When CsSbSe₂ in P2₁/c, No. 14 is calculated with r2SCAN+rVV10, the bulk modulus is 19 GPa.